Nb5IrRh4 (P4/mmm), (101) surface, 5.6 Å film
functional: r2SCAN
theoretical band gap: 0.00 eV